According to LC-ωPBE-D3(BJ)/SMD//B3LYP-D4, rupture of the Si-N bond of Si(NH₂)₃-N(SiH₃)₂ (cluster model of silicon nitride) in aqueous solution by H₂O₂ with its O-O bond kept (1 M etchant, 3 more waters treated explicitly, associative channel) (remark: this method missed its lab check; no saddle was found, so a constrained structure stands in for it) has a Gibbs energy of the fourth transition state relative to the separated reactants (Si-N breaks, 25 °C) of 56.8 kJ/mol.

At the PBE0-D3(BJ)/SMD//B3LYP-D4 level, rupture of the Si–N linkage of Si(CH₃)(NH₂)₂-NHSiH₃ (a molecular model of SiCN) on attack by HF together with HCl in water (with 3 extra water molecules treated explicitly, 1 mol L⁻¹ preassembled etchant, via an associative pathway) (remark: this method missed its lab check; no saddle was found, so a constrained structure stands in for it) shows a Gibbs energy of the fourth transition state relative to the separated reactants (Si-N breaks, 25 °C) of -68.1 kJ/mol.

According to ωB97M-V/C-PCM//B3LYP-D4, HF₂⁻-mediated Hf–O bond cleavage in the HfF₃-OSi(OH)₃ cluster model of hafnium silicate in aqueous solution (extra explicit waters: 3, etchant: 1 M, path: new group binds to the metal first) (remark: this method missed its lab check; includes the metal's uptake of water; the metal may hold too few waters; forms with a further bridge, which can be much lower, were left out) has a Gibbs energy of the fourth transition state relative to the separated reactants (Hf-O breaks, 25 °C) of -154.3 kJ/mol.

According to DLPNO-CCSD(T)/CBS//B3LYP-D4 plus ωB97M-V/SMD solvation, the aqueous cleavage of the Si-N bond of SiF3-N(CH3)SiH3 (a cluster model of SiCN) by F⁻ (3 further explicit waters, etchant at 1 mol/L, associative path) (remark: this method missed its lab check) has a Gibbs energy of the fourth transition state relative to the separated reactants (Si-N breaks, 25 °C) of -31.1 kJ/mol and a Gibbs energy of the product complex relative to the separated reactants (25 °C) of -51.9 kJ/mol.